According to BEEF-vdW on rev-vdW-DF2 geometries, an ordered monolayer of the carboxylic acid C3H6O2 (R-COOH → RCOO* + ½ H2, R = ethyl) on clean copper (100) surface (coverage 4.51 molecules nm⁻², 2 per surface cell) (remark: this kind of calculation missed its lab check; such changes were mostly too negative) has a ΔΦ of -0.66 eV.
According to rev-vdW-DF2, an ordered monolayer of the thiol C8H18S (R-SH → RS* + H*, R = octyl, H* on a surface anion) on adsorbate-free α-Al2O3(0001) (coverage 2.56 molecules nm⁻², 1 per surface cell) (remark: this kind of calculation missed its lab check; such changes were mostly too negative) has a coating-induced work function change Δφ from the vacuum level shift under flat-band conditions of 1.08 eV.